First-principles data

| Crystal | System | Method | Remark | ²H quadrupole coupling constant C_Q [MHz] | Quadrupolar asymmetry |
|---|---|---|---|---|---|
| amorphous indium gallium oxide with an atomic In:Ga ratio of 1:5 | H atom (neighbours Ga at 1.55 Å (which has 3 O); nearest O at 2.79 and 2.81 Å) at an O vacancy holding one H (charge +1; as H on metal; the missing O was bonded to 3 Ga; nearest metals Ga at 1.9 Å, Ga at 2.1 Å, Ga at 2.4 Å, Ga at 3.4 Å and Ga at 3.6 Å) | HSE06 on r2SCAN geometries | such values missed their lab check, which had only other elements; a learned potential made the glass; includes a lasting rearrangement of the glass | 0.084 | 0.05 |
| amorphous indium zinc oxide with an atomic In:Zn ratio of 2:1 | H atom (of a hydroxyl; nearest O at 0.994 and 1.71 Å; its O has In at 2.11 Å (which has 5 O), In at 2.28 Å (6 O)) at interstitial H (charge +1; as a hydroxyl; nearest metals Zn at 2.5 Å, In at 2.6 Å, In at 2.6 Å, Zn at 2.7 Å and In at 2.8 Å) | HSE06 on r2SCAN geometries | such values missed their lab check, which had only other elements; a learned potential made the glass | 0.205 | 0.06 |
| amorphous In-Ga-Zn-O (In:Ga:Zn = 5:1:3) | H atom (neighbours Zn at 1.62 Å (which has 3 O), In at 2.09 Å (5 O); nearest O at 2.58 and 2.62 Å) at an O vacancy holding one H (charge -1; as H on metal; the missing O was bonded to 3 In and 1 Zn; nearest metals In at 2.0 Å, In at 2.0 Å, Zn at 2.3 Å, In at 2.5 Å and In at 3.7 Å) | LAK on r2SCAN geometries | such values missed their lab check, which had only other elements; a learned potential made the glass; it may ionize in a larger cell; metals trap two of the electrons, and in HSE06 such forms are almost never as stable as charge +1 | 0.046 | 0.51 |
| amorphous gallium zinc oxide with an atomic Ga:Zn ratio of 5:1 | H atom (of a hydroxyl; nearest O at 0.981 and 2.06 Å; its O has Ga at 1.84 Å (which has 4 O), Zn at 2.08 Å (4 O)) at interstitial H (charge +1; as a hydroxyl; nearest metals Ga at 2.4 Å, Zn at 2.5 Å, Ga at 3.0 Å, Ga at 3.1 Å and Ga at 3.2 Å) | HSE06 on r2SCAN geometries | such values missed their lab check, which had only other elements; a learned potential made the glass | 0.251 | 0.05 |
| amorphous In-Ga-Zn-O (In:Ga:Zn = 1:4:1) | H atom (neighbours Zn at 1.72 Å (which has 4 O), Ga at 1.82 Å (4 O); nearest O at 2.52 and 2.63 Å) at an O vacancy holding one H (charge -1; as H on metal; the missing O was bonded to 1 In, 1 Ga and 1 Zn; nearest metals Zn at 2.2 Å, Ga at 2.2 Å, In at 2.5 Å, Ga at 2.8 Å and Zn at 3.1 Å) | HSE06 on r2SCAN geometries | such values missed their lab check, which had only other elements; a learned potential made the glass; it may ionize in a larger cell; metals trap two of the electrons, and in HSE06 such forms are almost never as stable as charge +1 | 0.065 | 0.08 |
| amorphous In-Ga-Zn-O (In:Ga:Zn = 3:2:1) | H atom (of a hydroxyl; nearest O at 0.996 and 1.68 Å; its O has Ga at 2.02 Å (which has 5 O), In at 2.16 Å (5 O), In at 2.27 Å (6 O)) at an O vacancy holding two H (charge +2; as one H on metal and a hydroxyl; the missing O was bonded to 2 In, 1 Ga and 1 Zn; nearest metals Zn at 1.8 Å, Ga at 1.9 Å, In at 2.8 Å, In at 2.8 Å and In at 3.2 Å) | HSE06 on r2SCAN geometries | such values missed their lab check, which had only other elements; a learned potential made the glass | 0.199 | 0.06 |
| amorphous In-Ga-Zn-O (In:Ga:Zn = 4:1:1) | H atom (of a hydroxyl; nearest O at 0.987 and 1.89 Å; its O has Zn at 2.12 Å (which has 5 O), In at 2.18 Å (5 O), In at 2.34 Å (6 O)) at interstitial H (charge +1; as a hydroxyl; nearest metals In at 2.5 Å, Zn at 2.5 Å, In at 2.6 Å, In at 2.8 Å and In at 3.0 Å) | HSE06 on r2SCAN geometries | such values missed their lab check, which had only other elements; a learned potential made the glass | 0.234 | 0.06 |
| amorphous In-Ga-Zn-O (In:Ga:Zn = 1:1:4) | H atom (neighbours Zn at 1.64 Å (which has 4 O), Zn at 1.71 Å (3 O); nearest O at 2.58 and 2.64 Å) at interstitial H (charge -1; as H on metal; nearest metals Zn at 1.6 Å, Zn at 1.7 Å, In at 2.9 Å, In at 2.9 Å and Zn at 3.0 Å) | r²SCAN | such values missed their lab check, which had only other elements; a learned potential made the glass; usually not the lowest form at this charge | 0.061 | 0.48 |
| amorphous InGaZnO4 of low density (5.24 g/cm³) | H atom (neighbours Ga at 1.59 Å (which has 3 O), Zn at 1.81 Å (2 O); nearest O at 2.75 and 2.79 Å) at an O vacancy with one H 2.5 Å away (charge -1; as H on metal; the missing O was bonded to 1 In and 2 Zn; the metals nearest to the vacant site are Zn at 1.2 Å, In at 1.9 Å, Zn at 2.8 Å, Ga at 3.1 Å and Ga at 3.4 Å) | LAK on r2SCAN geometries | such values missed their lab check, which had only other elements; a learned potential made the glass; metals trap two of the electrons, and in HSE06 such forms are almost never as stable as charge +1 | 0.069 | 0.43 |
| amorphous indium zinc oxide with an atomic In:Zn ratio of 5:1 | H atom (neighbours In at 1.87 Å (which has 5 O), In at 1.88 Å (3 O); nearest O at 2.59 and 2.63 Å) at an O vacancy holding two H (charge 0; as two H on metals; the missing O was bonded to 3 In; nearest metals In at 1.8 Å, In at 2.2 Å, In at 2.3 Å, In at 3.1 Å and In at 3.3 Å) | LAK on r2SCAN geometries | such values missed their lab check, which had only other elements; a learned potential made the glass; includes a lasting rearrangement of the glass | 0.071 | 0.20 |
| amorphous indium zinc oxide with an atomic In:Zn ratio of 1:2 | H atom (neighbours Zn at 1.69 Å (which has 3 O), In at 2.08 Å (5 O), Zn at 2.16 Å (4 O); nearest O at 2.63 and 2.84 Å) at an O vacancy holding one H (charge +1; as H on metal; the missing O was bonded to 2 In and 2 Zn; nearest metals Zn at 2.0 Å, In at 2.1 Å, Zn at 2.1 Å, In at 2.5 Å and Zn at 2.9 Å) | LAK on r2SCAN geometries | such values missed their lab check, which had only other elements; a learned potential made the glass | 0.042 | 0.31 |